Simulation summary

| formula | case | theory | remark | O 1s BE shift (initial state only) vs. mean O BE of the defect-free film [eV] | initial-state ΔBE(O 1s) vs. the same atom without the defect [eV] |
|---|---|---|---|---|---|
| amorphous InGaZnO4 of low density (5.53 g/cm³) | O atom (bonded to 2 In and 1 Ga; 3.11 Å from the defect) at interstitial H (charge -1; as a hydroxyl; nearest metals In at 2.5 Å, In at 2.7 Å, Zn at 2.7 Å, In at 2.7 Å and In at 2.9 Å) | r2SCAN | not checked against measurements; a learned potential made the glass; metals trap two of the electrons, and in HSE06 such forms are almost never as stable as charge +1; includes a lasting rearrangement of the glass; without the cell's charged background, about 0.2 eV higher per unit of positive charge; with the core hole its sign may differ | -0.11 | -0.43 |